DFT results

Crystal; Case; Functional; Remark; Result
Zn at the (221)[1-10] Σ9 STGB of fcc Rh; GB solute coverage = 1.15 atoms nm⁻²; RPBE; the same calculation in r2SCAN missed its lab check; segregation energy at the most favorable segregation site, referenced to the lowest-energy bulk Rh site (negative means segregation is favorable) -0.11 eV
amorphous In-Ga-Zn oxide (In:Ga:Zn = 1:4:1); In atom (bonded to 6 O at 2.08 to 2.44 Å), defect-free, quenched sample 7; LAK on r2SCAN geometries; "such values missed their lab check, which had only other elements; a learned potential made the glass; the sign means little, as η is near 1"; ¹¹⁵In quadrupolar coupling constant C_Q -268 MHz